DD-PBE0 on HSE06 geometries run on monoclinic gallia, Mn_{Ga}, charge 0, spin 2, on the Ga site with 6 O at a mean 2.00 Å, about C1 symmetry, nucleus: Mn with 6 O at 1.92 to 2.21 Å, part of the defect and with the most spin (remark: transition-metal guests' couplings missed their lab check; the orbital term is left out, and may be large) finished: isotropic hyperfine constant a of ⁵⁵Mn = -133 MHz, A_aniso(⁵⁵Mn) (A∥ = A_iso + 2A_aniso) = 32.7 MHz
HSE06 run on diamond cubic elemental silicon (Fd-3m, #227), Mn_{i}, charge 0, spin 3/2, about C3v symmetry, nucleus: Mn with 10 Si at 2.42 to 2.79 Å, part of the defect and with the most spin (remark: transition-metal guests' couplings missed their lab check; the orbital term is left out, and may be large) finished: isotropic hyperfine constant a of ⁵⁵Mn = -144 MHz, A_aniso(⁵⁵Mn) (A∥ = A_iso + 2A_aniso) = 8.52 MHz
PBEsol on HSE06 geometries run on beta-trisilicon tetranitride, Mn_{Si}, charge -1, spin 2, about Cs symmetry, nucleus: Mn with 4 N at 1.85 to 1.93 Å, part of the defect and with the most spin (remark: transition-metal guests' couplings missed their lab check; the orbital term is left out, and may be large) finished: isotropic hyperfine constant a of ⁵⁵Mn = -89.0 MHz, A_aniso(⁵⁵Mn) (A∥ = A_iso + 2A_aniso) = -26.8 MHz
r2SCAN on HSE06 geometries run on monoclinic HfO2 (P21/c), Mn on Hf's site, charge 0, spin 3/2, about C1 symmetry, nucleus: Mn with 6 O at 1.84 to 2.16 Å, part of the defect and with the most spin (remark: transition-metal guests' couplings missed their lab check; the orbital term is left out, and may be large) finished: isotropic hyperfine constant a of ⁵⁵Mn = -110 MHz, A_aniso(⁵⁵Mn) (A∥ = A_iso + 2A_aniso) = 4.73 MHz
PBEsol on HSE06 geometries run on 4H-carborundum (P63mc, #186), Mn_{Si}, 4H polytype, charge +1, spin 1, on the hexagonal site of Si, about C3v symmetry, nucleus: Mn with 4 C at 1.91 to 1.92 Å, part of the defect and with the most spin (remark: transition-metal guests' couplings missed their lab check; may be spin-contaminated; the orbital term is left out, and may be large) finished: isotropic hyperfine constant a of ⁵⁵Mn = -75.7 MHz, A_aniso(⁵⁵Mn) (A∥ = A_iso + 2A_aniso) = 1.47 MHz